Zr2Sn in P63/mmc; PET-OMat-S (machine-learned potential); atomic volume 22 Å³/atom
ScGaN2 in R-3m, +0.8% uniaxial strain along [11-20]; DFT (r2SCAN); atomic volume 10 Å³/atom
Sr2IrPtGe6 in Amm2; hybrid DFT (HSE06); theoretical energy band gap 0.0 eV
Ta3NbV2C6 in P4mm; r2SCAN+SOC; density of states within about 0.4 eV of the Fermi energy 0.436 states/eV per atom
CsCo2P2 in I4/mmm, -1.6% uniaxial strain along [001]; PET-OMat-S (machine-learned potential); total energy per atom referenced to zero strain 0.880 meV/atom; uniaxial stress (tension positive) -0.858 GPa
Al3AsSb2 in Imm2; DFT (PBEsol) (remark: doubtful); static εr 13
Ti2GeN in R-3m; vdW-DF3-opt1; density of states within about 0.2 eV of the Fermi energy 0.629 states/eV per atom; mean Fermi speed 4.002 10⁵ m/s
Ti6SnPb in Amm2; r2SCAN+SOC; ΔHf -0.2 eV/atom